compound	space group	system	method	result
(110)-oriented Al2 Co1 Mn1 surface	No. 123	7.9-Å-thick slab	DFT-PBEsol	⟨dNN⟩ 2.438 angstrom; slab thickness d between the centres of the outermost atoms 6.163 angstrom; minimum interatomic distance 2.389 angstrom
Se2 Sn1 Te2 Zr1	No. 6	sheet, 2-layer	PBE+D3(BJ)	⟨dNN⟩ 2.756 angstrom; distance between the outermost atomic planes 9.951 angstrom; average layer-to-layer distance 6.500 angstrom